First-principles data

r2SCAN+rVV10 gives the reaction O-H* + MoCp2H2 → O-MoH2(C5H5)* + CpH (MoCp2H2 = bis(cyclopentadienyl)dihydridomolybdenum) on OH-terminated amorphous SiO2 (4.1 OH nm⁻²) (1.45 nm² supercell) (remark: this method missed its lab check on barriers; one patch of a glass that a learned potential made; the reference surface relaxed to a lower form; the slab has a lower form) a transition-state energy (relative to the separated reactants) of 0.04 eV.
rev-vdW-DF2//r2SCAN+rVV10 predicts that the reaction HfCp(NMe2)3 → Hf(C5H5)(NMe2)2* + NMe2* (HfCp(NMe2)3 = (cyclopentadienyl)tris(dimethylamido)hafnium) at a full inhibitor layer of thiophene (bound by thiophene → C4H4S*; 2.5 per nm²) on bare Ru(0001) slab (1.57 nm² supercell) (remark: not checked against measurements) has a transition-state energy (relative to the separated reactants) of 1.51 eV, an activation barrier (from the adsorbed state) of 2.35 eV, a shift of the transition-state energy by the inhibitor (inhibited less uninhibited surface, each at its best site) of 3.29 eV and a reaction energy (from the separated reactants to the adsorbed products) of 0.87 eV.